DFT results

r²SCAN gives Ge substituting for Al at the Σ5 (310)[001] symmetric tilt grain boundary in CsCl-type RhAl (substituting for Al 1.3 Å from the boundary plane, one solute atom per 0.84 nm²) (remark: not checked against measurements) an energy change on moving the solute from a substitutional site in bulk RhAl to the segregation site of -0.74 eV.